DFT results

crystal  symmetry  case  functional  result
Na2TiCrTe4  No. 10  -  r²SCAN  lowest zone-center optical phonon frequency (negative if imaginary) 55.49 cm-1
MgZnTe2  Pmc21  +2.4% biaxial strain in the (100) plane, other dimensions held  vdW-DF-C09  calculated VBM–CBM gap 1.47 eV